Computed values

Compound, Space group, Functional, Remark, top zone-centre optical mode [cm-1]
Sn3Ge3Si2, P3m1, GFN1-xTB (tight binding), without LO-TO splitting, 308